Simulation summary

We ran rev-vdW-DF2 on the formation of NH₂* and H* from NH₃* on the Ir(211) slab with Cp preadsorbed at a surface density of 1.6 nm⁻² (lateral cell area: 1.82 nm²) (remark: this method missed its lab check on clean surfaces' barriers; any barrier to entering the layer is left out) and found that its ETS relative to the gas-phase reactant is -0.20 eV.

We ran HSE06 on r2SCAN+rVV10 geometries on perovskite-phase SrZrO₃ with 1 scandium and 1 tantalum co-substituted for zirconium in every 8 formula units (most stable configuration found, cell and ions fully relaxed, P1̄ symmetry) (remark: not checked against measurements) and found that its computed E_gap is 4.92 eV.

When the gas-phase dissociative electron attachment e⁻ + LaH(OEt)2 → La(OEt)2 + H⁻ is calculated with CCSD(T)//ωB97X-D3(BJ) (remark: not checked against measurements), the thermodynamic energy threshold E_thr at 0 K is 2.03 eV.

When the gas-phase dissociative electron attachment e⁻ + SeCl(OtBu) → SeCl + OtBu⁻ is calculated with r2SCAN-D4//ωB97X-D3(BJ) (remark: not checked against measurements), the thermodynamic energy threshold E_thr at 0 K is 0.57 eV.

We ran r2SCAN+rVV10//rev-vdW-DF2 on the reaction Rh(CH2CHCH2)(CO)2* → Rh(CO)2* + CH2CHCH2* on Si-terminated MnP-type RhSi(011) (axes b < a < c) precovered with 3.8 N(CH3)2 per nm² (1.58 nm² cell) (remark: the same calculation in rev-vdW-DF2 missed its lab check on clean surfaces' barriers; the saddle is mainly another motion than the bond's breaking) and found that its forward activation barrier from the adsorbed reactant is 0.80 eV, its ETS relative to the gas-phase reactant is -1.81 eV and its ΔΔE_TS (covered − clean, each vs. gas phase) is 1.18 eV.

We ran r2SCAN+rVV10 on the band of the O-H stretch of hydrogen-bonded OH bonded to two Zn (one mode per cell) at the reacting site after the step O-H* + WF6 → O-WF5* + HF on amorphous InGaZnO₄ surface with 6.9 OH groups per nm² (A_cell = 1.2 nm²) (remark: one small patch, and a learned potential made the glass; the product may have lower forms) and found that its average bond length for the stretching mode is 0.967 Å, its Cartesian force constant of the bonded pair projected onto the bond axis is 47.2 eV/Å² and its hydrogen-to-fluorine distance in the hydrogen bond is 1.93 Å.

We ran r2SCAN ΔSCF on HSE06 geometries on an O atom (bonded to 1 Ga at 1.85 Å and 2 In at 2.12 to 2.20 Å; 4.6 Å from the defect's centre; 4.6 Å into the amorphous InGaZnO4 from the interface) at an O vacancy (charge 0; 0.9 Å into the amorphous InGaZnO4 from the interface) in a stack of amorphous HfO2 on amorphous InGaZnO4 (remark: atoms' shifts narrowly missed their lab check; one small model of the interface) and found that its EB − ⟨EB⟩ for O 1s (average taken inside the amorphous InGaZnO₄ without the defect) is -0.08 eV.

When a substitutional Sn dopant next to a native C interstitial (Sn_C–Cᵢ) in cubic diamond (C) (charge +1, Cs symmetry, local vibrational mode: the highest of 4 found about its light atoms) is calculated with HSE06 at r2SCAN's lattice (remark: the defect has a further local mode, which wasn't calculated), the mode frequency (harmonic) is 2003 cm⁻¹.

When the dissociation of SiH₃CH₃* into SiH₂CH₃* and H* on the Si-terminated C54 TiSi₂(111) surface precovered with 10.3 Cl atoms/nm² (lateral cell area: 1.36 nm²) is calculated with harmonic transition-state theory on optB88-vdW//rev-vdW-DF2 (remark: the same calculation in rev-vdW-DF2 missed its lab check on clean surfaces' barriers; the layer has a lower arrangement that the search missed; the barrier may be too high, as the path starts above the reactants' lowest state; the surface itself rearranges; counts from the reactant's rearranged layer; the top may be too high, as its layer is in a higher form than the reactant's; may include a further rebuilding of the surface), the log10 of the reactive sticking probability at 300 °C, assuming no blocking by the layer is -15.1.

When interstitial O next to a vacancy of Al in Os2Al3 in I4/mmm (vacancy on the 2a Al site) is calculated with RPBE + defect scattering theory (remark: not checked against measurements; only metastable, as the same atoms are lower as a pair), the Δρ0,avg/c in the dilute limit is 63.0 μΩ cm per at.%.

When a Co atom occupying a Mg lattice site (Co_Mg) in rocksalt MgO (charge 0, spin 3/2, about D2h symmetry, nucleus: O with 5 Mg at 2.09 to 2.10 Å and 1 Co at 2.12 Å, 2.12 Å from the atom with the most spin, mean of 2 alike) is calculated with r2SCAN on HSE06 geometries, the nuclear quadrupole coupling constant of ¹⁷O is -1.21 MHz and the atomic spin population (Voronoi partitioning) is 0.058 electrons.

When the decomposition of HCHO* into CH₂* and O* over Ru(0001) with MeCp preadsorbed at 1.9 × 10¹⁴ cm⁻² (lateral cell area: 1.59 nm²) is calculated with harmonic transition-state theory on r2SCAN+rVV10//rev-vdW-DF2 (remark: the same calculation in rev-vdW-DF2 missed its lab check on clean surfaces' barriers), the log₁₀ of the forward rate constant kf (s⁻¹) at 200 °C is 2.6, the log₁₀ of the forward rate constant kf (s⁻¹) at 300 °C is 4.4, the log₁₀ of the forward rate constant kf (s⁻¹) at 400 °C is 5.7 and the log10 of the reverse rate coefficient in s⁻¹ per surface site at 300 °C, for unit coverages of the reacting species is -4.8.

When the reaction Al* + 3 F* + Hacac(g) → Al vacancy + AlF2(acac)(g) + HF(g) at a top Al atom (originally bonded to 6 F) on sixfold-coordinated site on the α-AlF₃ (011̄2) surface (A = 1.92 nm² per surface cell) is calculated with RPBE//r2SCAN+rVV10 (remark: r2SCAN+rVV10 missed its lab check on which materials etch), the total reaction energy per atom removed is 2.43 eV.

When an O atom (neighbours Ga at 1.96 Å (which has 5 O), In at 2.02 Å (5 O), In at 2.09 Å (6 O)) in a-InGaZnO (In:Ga:Zn = 3:2:1) (sample 1, generated by quenching, no defect introduced, smeared by 1 eV, energy axis anchored to the peak position measured for ZnO) is calculated with LAK with a full core hole on r2SCAN geometries (remark: such values missed their lab check; a learned potential made the glass), the oxygen K-edge XAS onset (0.25 Mb cross-section threshold) is 531.46 eV, the spectral centroid Ec of the oxygen K-edge absorption in the range 528 to 548 eV is 538.60 eV, the E_peak (O K-edge XAS, peak 1 of 3) is 533.8 eV, the O K-edge photoabsorption peak location (no. 2 of 3) is 535.1 eV and the position of the 3rd of 3 oxygen K-edge X-ray absorption peaks is 538.0 eV.

We ran rev-vdW-DF2 on the reaction CH3N* → CH2N* + H* on Ni/Si-terminated NiSi(010) (axes b < a < c) (remark: the barrier may be too low, as DFT didn't follow the whole path) and found that its length of the breaking C-H bond in the transition state is 1.73 Å, its modulus of the imaginary harmonic frequency of the transition structure on a rigid slab is 492 cm⁻¹, its net QTAIM charge on the adsorbate in the transition state is -1.36 e and its ΔE_ZPE‡ for the forward reaction is -0.18 eV.

When the removal of one surface atom as H2O(g) on rearranged OH-terminated amorphous Ta₂O₅ after adsorption of 0.8 HCl/nm² (A = 1.27 nm² per surface cell) is calculated with HSE06//r2SCAN+rVV10 (remark: not checked against measurements; an upper bound; one patch of a glass that a learned potential made; the starting surface has a lower form), the E_removal (easiest site found, any ligands from the surface) is 1.10 eV.

We ran r2SCAN+rVV10 on the reaction H2S → SH* + H* (dissociative adsorption) on bare Ge(100), with buckled dimers (p(2×2)) (lateral cell area of 1.28 nm²) (remark: not checked against measurements) and found that its adsorption energy before reaction (negative if bound) is -0.79 eV, its energy of the product relative to the separated reactants is -1.54 eV and its reaction energy for the lowest-energy site found, from separated reactants to product is -1.75 eV.

When the recoil ejection of F from the surface of initially bare cubic TaN(100), then modified (added F: 10.4 per nm²) (outermost F coordinated to 1 Ta of the surface, kicked straight out along the normal, lateral cell area 0.77 nm², 0 K) is calculated with r2SCAN (remark: not checked against measurements; r2SCAN probably overstates the slab's magnetism), the frozen-geometry removal energy E_rem of neutral F is 5.90 eV.

When missing oxygen atom in amorphous In-Al oxide with an In-to-Al atomic ratio of 2:1 is calculated with HSE06 (relaxed in HSE06) (remark: a learned potential made the glass; probably too shallow; leaves out levels buried in the valence band; some of its traps are shallow in r2SCAN, and may ionise in a larger cell), the site-to-site standard deviation of the filled Kohn-Sham defect level, q = 0 is 0.37 eV.

We ran r2SCAN on an O atom (bonded to 3 In and 1 Zn; 3.69 Å from the defect) at interstitial H (charge -1; as H on metal; nearest metals In at 1.8 Å, In at 1.9 Å, In at 3.0 Å, In at 3.5 Å and Zn at 3.6 Å) in amorphous oxide of In and Zn in the atomic ratio 5:1 (remark: such values missed their lab check; a learned potential made the glass; usually not the lowest form at this charge) and found that its C_Q(¹⁷O) is -1.97 MHz and its EFG tensor asymmetry is 0.37.

When an O atom (bonded to 1 In and 2 Ga; 2.75 Å from the defect) at an O vacancy holding two H (charge 0; as two H on metals; the missing O was bonded to 2 Ga and 1 Zn; nearest metals Ga at 1.7 Å, Zn at 2.6 Å, Ga at 2.6 Å, Ga at 3.1 Å and Ga at 3.1 Å) in amorphous In-Ga-Zn oxide (In:Ga:Zn = 1:2:1) is calculated with r2SCAN (remark: not checked against measurements; a learned potential made the glass; includes a lasting rearrangement of the glass; with the core hole its sign may differ), the initial-state ΔBE(O 1s) vs. the O mean in the defect-free film is 0.38 eV and the initial-state O 1s core-level binding energy shift relative to the same atom in the defect-free structure is 0.40 eV.

We ran PW6B95-D3(BJ)//ωB97X-D3(BJ) on the gas-phase addition of SiH₂Cl₂ to OsO₄ to form OsO₃(SiH₂ClO)Cl (remark: not checked against measurements) and found that its ΔH‡(298 K) relative to separated reactants on the singlet surface is 99.5 kJ mol⁻¹.

When Al diffusion along the coincidence interface of Cu(111) with Ta-terminated trigonal Ta2N(0001) (matched at 13:9 surface cells, rotated by 13.9°, Ta2N strained by -1.2% and -1.2%) is calculated with r2SCAN (remark: this method missed its lab check; an idealized interface), the Q along [1̄01] (formation + migration) is 1.55 eV, the Q along [12̄1] (formation + migration) is 1.55 eV, the activation energy in the easiest direction minus the bulk value is -0.33 eV and the activation energy in the easiest direction minus the bulk value, plus the segregation energy is -0.44 eV.

When AlCpI2 adsorbed on Al-terminated Ni2Al3(10-11) is calculated with r2SCAN+rVV10//rev-vdW-DF2 (remark: the same calculation in rev-vdW-DF2 missed its lab check; an adsorbate's ring lies on the surface, and has nearly left its metal; some starts fell apart, so it may be short-lived), the chemisorption or physisorption energy (negative if bound) is -2.79 eV and the reaction energy to form it from solid aluminum and gaseous CH₄, HI and H₂ is 1.65 eV.

We ran r2SCAN+rVV10 on rescaled r2SCAN geometries on interstitial O (Oᵢ) in Ti₃SiC₂ in P6₃/mmc (lowest-energy site, O referenced to gas-phase O₂) (remark: not checked against measurements; the lowest interstitial has a host atom off its site, which may take a high barrier to reach) and found that its heat of solution without zero-point correction is -2.83 eV and its E_sol incl. r2SCAN ZPE is -2.80 eV.

When the reaction Zn-O + HCl → Zn-Cl + H-O of one molecule with one Zn-O bond in non-crystalline Zn₂SiO₄ (at one 3.36 Å bond picked for a low transition state, with the attacked Zn bonded to 3 O, and the leaving O to 1 Si and 2 Zn at angles of 64°, 113° and 139° to the bond, before the molecule comes) is calculated with r2SCAN+rVV10 (remark: a learned potential made the glass), the net Bader charge of the zinc atom under attack is 1.32 e and the Bader charge of the leaving oxygen is -1.47 e.

We ran transition-state theory on r2SCAN+rVV10 on the reaction N-H* + Sn(tBu)(NMe2)3 → N-Sn(tBu)(NMe2)2* + HNMe2 (first ligand exchange) on β-Si₃N₄(0001) functionalized with 6.0 NH₂ and 6.0 NH per square nanometer (lateral cell size 1.50 nm²) (remark: this method missed its lab check on barriers) and found that its lg(k/s⁻¹) for passage over the barrier from the adsorbed state at 100 °C is -2.3, its lg(k/s⁻¹) for passage over the barrier from the adsorbed state at 200 °C is 0.9, its lg(k/s⁻¹) for passage over the barrier from the adsorbed state at 300 °C is 3.0 and its lg(k/s⁻¹) for passage over the barrier from the adsorbed state at 400 °C is 4.5.

We ran ωB97X-D3(BJ) on the gas-phase transition state leading from RhCl(PF₃) and PH₃ to the oxidative-addition product RhH(PH₂)Cl(PF₃) (triplet channel) and found that its breaking phosphorus–hydrogen bond distance is 2.08 Å, its Mayer bond order of the breaking P–H bond is 0.21, its length of the developing rhodium–phosphorus bond is 2.18 Å, its Mayer bond order of the developing rhodium–phosphorus bond is 1.17, its length of the developing rhodium–hydrogen bond is 1.57 Å and its Mayer bond order of the developing rhodium–hydrogen bond is 0.71.

When the reaction Al(N(CH3)2)(dmap)* → Al(N(CH3)2)* + dmap* on Al/Cu-terminated θ-CuAl2(101) (dmap: 1-dimethylamino-2-propoxide) is calculated with harmonic transition-state theory on r2SCAN+rVV10//rev-vdW-DF2 (remark: the same calculation in rev-vdW-DF2 missed its lab check on barriers; DFT didn't follow the whole path), the log₁₀ of the forward rate constant kf (s⁻¹) at 200 °C is -2.7, the log₁₀ of the forward rate constant kf (s⁻¹) at 300 °C is 0.3, the log₁₀ of the forward rate constant kf (s⁻¹) at 400 °C is 2.4 and the log10 of the reverse rate coefficient in s⁻¹ per surface site at 300 °C, for unit coverages of the reacting species is 3.8.

We ran r2SCAN+rVV10 on rescaled r2SCAN geometries on boron trapped by the molybdenum vacancy in molybdenum carbide Mo₂C in Pbcn (B coordination: 1 C + 4 Mo, vacancy E_f included, B ref.: B₂H₆ with H₂ evolved, Mo ref.: pure element) (remark: not checked against measurements) and found that its heat of solution without zero-point correction is 2.49 eV and its E_sol incl. r2SCAN ZPE is 2.15 eV.

When a Ca atom occupying a Si lattice site (Ca_Si) in tantalum silicide TaSi₂ in P6₂22 is calculated with optB86b-vdW on r2SCAN geometries (remark: not checked against measurements), the defect formation energy of dissolved Ca, chemical potentials fixed by bulk Ca and bulk Si is 3.13 eV.

We ran r2SCAN on a Si dangling bond (backed by two Si and one O) near the interface of HfO2 on Si(001) (0.6 Å into the Si from interface 2, the lower (001) face of Si against HfO2, total charge 0, reaction: among the atoms of Si-F + H2O, a step that breaks Si-F, Hf-O, O-Hf, Hf-O and O-H and forms Si-O, O-Hf, O-H, Hf-F and Hf-O) (remark: one path at one site in one model; a more direct path may be much lower; an end point may not be fully relaxed; not checked against measurements) and found that its ΔE‡ (forward) is 1.85 eV.